{"compound": "corundum-type Mg4Ta2O9", "method": "GGA-PBEsol", "E_form [eV per atom]": -2.9}